DFT results

Q: What does r2SCAN meta-GGA give for a neutral missing Mg atom in MgPt2In3 (R3m, rhombohedral) (pure-element reservoirs, 24-atom supercell) (remark: doubtful: it includes the strain energy of another functional's geometry)?
A: The E_f is 2.32 eV.

Task: estimate the DFT (PBE) result for a neutral Te antisite on the Sb site (site 2 of 2) in a sheet of GeSb2Te4 (pure-element reservoirs, 28-atom supercell).
Answer: E_f 0.86 eV

Task: estimate the SevenNet-l3i5+D3(BJ) (machine-learned potential) result for a neutral Si vacancy (next to 1 Mo, 5 Si and 4 W) in W2MoSi6 (C222) (36-atom cell, from the pure elements).
Answer: E_f 1.22 eV

Task: estimate the SevenNet-l3i5 (machine-learned potential) result for a neutral B vacancy in BNbO4 (I41/amd) (36-atom cell, from the pure elements).
Answer: E_f 9.84 eV

Task: estimate the DFT (PBEsol) result for a neutral missing Si atom in MgZnSiO4 (Imma, orthorhombic) (pure-element reservoirs, 28-atom supercell).
Answer: E_f 13.93 eV

Q: What does DFT (PBE) give for a neutral Se antisite on the W site (next to 4 S and 2 Se) in a sheet of W2MoS4Se2 (pure-element reservoirs, 27-atom supercell) (remark: doubtful: it includes the strain energy of another functional's geometry)?
A: The E_f is 6.50 eV.

Q: What does PBE+D3(BJ) give for a neutral O vacancy (site 1 of 2) in GeSiO4 (C2221) (24-atom cell, from the pure elements) (remark: doubtful: it includes the strain energy of another functional's geometry)?
A: The E_f is 3.78 eV.

Q: What does TPSS give for a neutral missing N atom in MoN (P6_3/mmc, hexagonal) (in the nitrogen-rich limit, using a cell of 32 atoms) (remark: doubtful: it includes the strain energy of another functional's geometry)?
A: The E_f is 1.19 eV.

Task: estimate the PET-OMAD-S (machine-learned potential) result for a neutral Sb antisite on the As site in Ga2AlAsSb2 (Imm2, orthorhombic) (pure-element reservoirs, 30-atom supercell).
Answer: E_f 0.39 eV

Task: estimate the DFT (PBEsol) result for neutral interstitial H in Ba2TiTaO6 (P4/mmm, tetragonal) (pure-element reservoirs, 30-atom supercell).
Answer: E_f 1.69 eV

Q: What does PET-OMat-S (machine-learned potential) give for a neutral Hf vacancy (site 1 of 2) in Hf3TiC4 (R-3m) (32-atom cell, from the pure elements)?
A: The E_f is 9.13 eV.

Task: estimate the DFT (PBEsol) result for a neutral P vacancy in InAlPSb (R3m) (28-atom cell, from the pure elements).
Answer: E_f 2.65 eV